## Au3BaGa2 [P6/mmm], Hg_Au, 1 in 18
DFT (PBEsol) results
substitution energy: 0.41 eV

## CaO4W [I41/a], Sc_W, 1 in 8
HSE06 hybrid DFT results
substitution energy: 5.03 eV

## Al2Co3Mo3 [R32], Cu_Al, 1 in 8
HSE06 hybrid DFT results
remark: doubtful: it includes the strain energy of another functional's geometry
substitution energy: 1.24 eV

## Ag5Ca4Mg [P4/mmm], Hf_Ca (8-fold site), 1 in 16
vdW-DF-C09 results
remark: doubtful: it includes the strain energy of another functional's geometry
substitution energy: 1.11 eV

## LaP2Rh2 [Fmmm], As_P (4-fold site), 1 in 12
HSE06 hybrid DFT results
substitution energy: 0.65 eV

## AsNbTe [C2/m], W_Nb, 1 in 10
DFT (PBEsol) results
substitution energy: 1.90 eV

## La5P4S [C2/m], As_P (site 1 of 2), 1 in 12
PET-OMat-S (machine-learned potential) results
substitution energy: 0.12 eV

## Cu3Au-type InNi3, Zr_Ni, 1 in 24
r2SCAN+rVV10 results
remark: doubtful: it includes the strain energy of another functional's geometry
substitution energy: -0.28 eV